Simulation summary

formula & space group & theory & remark & E$_{form}$ [eV/atom] \\
\hline
VCrTi$_{2}$Ta$_{2}$C$_{6}$ & C2, monoclinic & r2SCAN+rVV10 & doubtful & -0.71 \\